First-principles data

compound  symmetry  system  method  remark  result
FeB4  No. 194  O substitutional on B (7-fold site), substitution level 1/32  PBEsol+DMFT  -  largest long-lived d-shell local moment in the paramagnetic state 0.595 Bohr magnetons; max. instantaneous d moment 1.781 Bohr magnetons
(101) CoPd4Al5 surface  No. 123  5.8 Å thin film  HSE12s  doubtful: it includes the strain energy of another functional's geometry  specific surface energy 1.87 J/m²
MgIrPtZn  No. 216  Pd substitutional on Pt, substitution level 1/8  BEEF-vdW  -  substitutional energy 0.15 eV
Sr2SiO4  No. 139  -  MACE-MPA-0 (machine-learned potential)  -  mean atomic volume 12.4 Å^3/atom